Calculated properties

CuAlSiO4 (I-4, #82); DFT (r2SCAN); C13: 89.11 GPa; C33: 155.8 GPa; C44: 50.31 GPa; Poisson's ratio (Voigt–Reuss–Hill average): 0.335; vL (polycrystal): 6.328 km/s; polycrystalline transverse sound velocity: 3.152 km/s
Mg2HgZnSe4 (R3m); DFT (PBEsol); C13: 36.26 GPa; C33: 88.27 GPa; C44: 13.80 GPa; Poisson's ratio (Voigt–Reuss–Hill average): 0.356; vL (polycrystal): 3.817 km/s; polycrystalline transverse sound velocity: 1.805 km/s